Calculated properties

RuO₃ → RuO₂ + O (gas phase) by r2SCAN-D4//ωB97X-D3(BJ) (remark: not checked against measurements) => bond dissociation energy D_0 5.03 eV
dissociative attachment (e + SeS → Se + S⁻, gas phase) by PBE0-D3(BJ)//ωB97X-D3(BJ) (remark: not checked against measurements) => reaction threshold energy from thermochemistry at 0 K 1.91 eV
gaseous SiHClI, name: chloroiodosilyl radical by B2GP-PLYP-D3(BJ)//ωB97X-D3(BJ) (remark: not checked against measurements) => vertical IE 8.46 eV, EA_v 1.60 eV, adiabatic electron affinity EA_ad 2.50 eV, VDE (anion) 3.12 eV
decomposition of adsorbed Al(CH₃CH(CH₂)CH₃)Cl₂ to adsorbed AlCl₂ and CH₃CH(CH₂)CH₃ on aluminum-terminated Al₃Ta(110) by optB88-vdW//rev-vdW-DF2 (remark: this method puts whole depositions too far uphill) => ΔrE for separately adsorbed species 0.64 eV
a-SiO₂ (4.1 OH/nm²), reaction O-[C3H9Si]* + MoO2Cl2 → O-MoO2Cl* + [C3H9Si]Cl at a full inhibitor layer of (dimethylamino)trimethylsilane (bound by SiMe3(NMe2) + H* → SiC3H9* + C2H7N; 2.8 per nm²), less one molecule per cell,, 1.45 nm² supercell, gas pressure 10 Pa by transition-state theory on HSE06-D3(BJ)//r2SCAN+rVV10 (remark: not checked against measurements; one patch of a glass that a learned potential made; the slab has a lower form; with estimated vibrations) => log₁₀ of the net reaction rate per surface site (s⁻¹) at 250 °C, side reactions ignored -9.6, log₁₀ of the net reaction rate per surface site (s⁻¹) at 400 °C, side reactions ignored -7.5, log₁₀ of the net reaction rate per surface site (s⁻¹) at 550 °C, side reactions ignored -6.1
zinc-blende ZnSe [F-43m], C on Zn's site by DD-RSH-CAM => (+1/+2) defect level above the top of the valence band 1.13 eV, (+1/+2) defect level below the bottom of the conduction band 1.95 eV, (0/+1) defect level above the top of the valence band 1.76 eV, (0/+1) defect level below the bottom of the conduction band 1.32 eV, (−1/0) defect level above the top of the valence band 2.30 eV, (−1/0) defect level below the bottom of the conduction band 0.78 eV
bare W(110), MoCl5 adsorbed on a full inhibitor layer of butylamine (bound by BuNH2 → C4H10N* + ½ H2; 6.1 per nm²), less one molecule per cell,, 1.48 nm² cell, gas at 10 Pa by transition-state theory on r2SCAN+rVV10 (remark: not checked against measurements; it binds more strongly between the inhibitors; the adsorbed precursor is ionized, so this holds only at about one per cell; with estimated vibrations) => log10 of the equilibrium site occupancy (fraction of sites) by the intact molecule at 400 °C, neglecting reactions -0.3
gas-phase reaction Ge(OMe)4 → Ge(OMe)3 + OMe by r2SCAN-D4//PBE0-D3(BJ) (remark: not checked against measurements) => BDE_298 341.7 kJ/mol